{"compound": "clean Ir(111)", "system": "surface Ir atom (bonded to 9 Ir, and to O of the adsorbate; 0.1 Å above the adsorbate-free surface's top heavy atom; one of 3 alike) beside intact adsorbed O3, at a coverage of 0.98/nm²", "method": "RPBE ΔSCF on r2SCAN+rVV10 geometries", "remark": "at best metastable, as a reacted form is lower", "binding energy of the Ir 4f7/2 photoemission line (zero at the Fermi level, calibrated using one measured line) [eV]": 60.82, "Ir 4f7/2 core-level shift with respect to the substrate line [eV]": 0.01}